Q: What does rVV10 give for Zn3Sb6SeS2 [Cm] (remark: doubtful: it relaxed to a cell whose proportions differ from the given one's by over 8%)?
A: The V/N is 29.1 Å³/atom.

Task: estimate the HSE06 result for HfZr₂ [P6/mmm] (-0.5% (0001) biaxial strain).
Answer: V/N 22.5 Å³/atom

Task: estimate the r2SCAN result for Ba4PbTeSe4 [I4/m].
Answer: V/N 36.6 Å³/atom

Task: estimate the PET-OMat-S (machine-learned potential) result for Ca₂Mg₂Au₄AlGa [C222] (-1.5% (010) biaxial strain).
Answer: V/N 21.5 Å³/atom

Q: What does vdW-DF2 give for CdSn₃O₄ [Amm2]?
A: The V/N is 21.0 Å³/atom.

Q: What does r2SCAN give for Ga3B2P5 [R3m]?
A: The V/N is 16.7 Å³/atom.

Task: estimate the r2SCAN result for LuPtP [P6̄m2].
Answer: V/N 18.2 Å³/atom

Task: estimate the PBEsol result for InAu2AsS4 [P1] (at 6 GPa).
Answer: V/N 19.2 Å³/atom